First-principles data

[HISS] (100)-oriented Ca2CuFeO3S surface [P4/nmm, #129], 9.4 Å thick film (remark: doubtful: the run may have ended in a false, metastable or unconverged electronic or spin state): calculated bandgap energy = 0.00 eV